Computed values

Formula	Space group	Theory	Remark	Energy of mixing from Ti2MoPt and Ta2MoPt in the P4/mmm structure [meV/atom]
Ta3TiMo2Pt2	I4mm	EAM (force field)	doubtful: the cell and its end members may not have kept one structure	8.538
TaTi3Mo2Pt2	I4mm	OFR2	doubtful: it includes the strain energy of another functional's geometry	-17.06